Computed values

Crystal & Symmetry & System & Functional & net magnetic moment of the defect with charge 0 [μ_B] & net magnetic moment of the defect with charge -2 [μ_B] \\
\hline
monoclinic HfO2 & P21/c & Al on Hf's site next to Al on Hf's site & HSE06 & 0 & 0 \\